Computed values

Task: estimate the r2SCAN with a full core hole result for the O atom (of those within 4 Å) whose 1s level changes most at an O vacancy (charge +2) in a-InGaZnO (In:Ga:Zn = 10:1:1) (remark: such values missed their lab check; a learned potential made the glass; some sites aren't minima in HSE06; some sites include a lasting rearrangement of the glass).
Answer: mean O K-edge XAS centroid shift over 33 sites, relative to the same atom in the defect-free structure -0.12 eV, lowest value over 33 sites of the oxygen K-edge X-ray absorption centroid shift, referenced to the same atom without the defect -0.87 eV, change in centroid energy of an atom's O K-edge absorption on introducing the defect, highest of 33 sites 0.74 eV, 1σ(ΔE_centroid) for O K-edge absorption over 33 sites 0.30 eV, mean O K-edge center-of-mass shift with respect to the defect-free structure at the same site, 3 sites bonded to 2 In, 1 Ga and 1 Zn -0.39 eV and O K-edge XAS centroid shift versus the same atom in the defect-free cell, averaged over 6 sites with 3 In neighbours 0.08 eV

Q: What does LAK with a full core hole on r2SCAN geometries give for the O atom (of those within 4 Å) whose 1s level changes most at an O vacancy (charge 0) in amorphous InGaO_x (In/Ga = 1/1) (remark: such values missed their lab check; a learned potential made the glass; some sites may ionize in a larger cell; some sites aren't minima in HSE06; some sites include a lasting rearrangement of the glass)?
A: The shift of the intensity-weighted mean energy of the oxygen K-edge absorption from the same atom's defect-free value, averaged across the 3 sites where the absorber is bound to 2 In and 2 Ga is -0.36 eV, the O K-edge XAS centroid shift versus the same atom in the defect-free cell, averaged over 3 sites with 3 In neighbours is 0.17 eV, the shift of the intensity-weighted mean energy of the oxygen K-edge absorption from the same atom's defect-free value, averaged across the 3 sites where the absorber is bound to 3 In and 1 Ga is -0.16 eV and the shift of the intensity-weighted mean energy of the oxygen K-edge absorption from the same atom's defect-free value, averaged across the 5 sites where the absorber is bound to 1 In and 2 Ga is 0.06 eV.